Simulation summary

DFT (PBE) predicts that tetragonal K₂ZrMoO₆ [P4/mmm] (at 4 GPa) has a volume of 13.3 Å³/atom.